Computed values

VMoFe in P4/nmm, #129 was studied in PBEsol+DMFT, where its largest screened d-shell local moment in the paramagnetic phase equals 1.180 μ_B, its instantaneous d-shell moment (maximum over sites) equals 2.057 μ_B and its ratio of the quasiparticle effective mass to the band mass equals 2.691.

Within PBEsol+DMFT, Ca2YRuO6 in C2/m (remark: not the ground state) is found to have a largest screened d-shell local moment in the paramagnetic phase of 2.395 μ_B and an instantaneous d-shell moment (maximum over sites) of 2.703 μ_B.

FeSnPb in Ima2, #46 (same cell size and shape as RuSnPb) was studied in PBEsol+DMFT, where its largest screened d-shell local moment in the paramagnetic phase equals 1.624 μ_B, its instantaneous d-shell moment (maximum over sites) equals 2.231 μ_B and its ratio of the quasiparticle effective mass to the band mass equals 3.580.

PdS2 in Pnnm, #58 was studied in PBEsol+DMFT, where its largest screened d-shell local moment in the paramagnetic phase equals 0.110 μ_B, its instantaneous d-shell moment (maximum over sites) equals 0.908 μ_B and its ratio of the quasiparticle effective mass to the band mass equals 1.144.

Co3Au3Sn2 in Pm (-2% uniaxial strain along [010]) was studied in PBEsol+DMFT, where its largest screened d-shell local moment in the paramagnetic phase equals 0.663 μ_B, its instantaneous d-shell moment (maximum over sites) equals 1.522 μ_B and its ratio of the quasiparticle effective mass to the band mass equals 2.120.

MnFe8Ni3 in Pmmm was studied in PBEsol+DMFT, where its largest screened d-shell local moment in the paramagnetic phase equals 3.029 μ_B and its instantaneous d-shell moment (maximum over sites) equals 3.329 μ_B.

YCuO3 in R-3c, #167 (-0.8% biaxial strain parallel to (0001)) was studied in PBEsol+DMFT, where its largest screened d-shell local moment in the paramagnetic phase equals 0.125 μ_B, its instantaneous d-shell moment (maximum over sites) equals 0.952 μ_B and its ratio of the quasiparticle effective mass to the band mass equals 1.343.

Within PBEsol+DMFT, TaCoCu2 in Pmmn, #59 is found to have a largest screened d-shell local moment in the paramagnetic phase of 0.050 μ_B, an instantaneous d-shell moment (maximum over sites) of 1.407 μ_B and a ratio of the quasiparticle effective mass to the band mass of 1.102.